Y4CN (#74) by r²SCAN -> net magnetic moment μ 0.00 μB per atom